DFT results

1. YIrPtSi2 (P4/nmm), (100) surface, 4.1 Å film: DFT (r2SCAN) density of states within about 0.2 eV of the Fermi level 0.743 states/eV per atom